| formula | space group | method | calculated smallest valence-to-conduction band gap at the same k-point [eV] | measured |
|---|---|---|---|---|
| rhombohedral Ga₂S₃ (gallium sulfide) | R3̄c | r²SCAN | 1.252 | Ga2S3 (Cc): band gap 2.8 eV |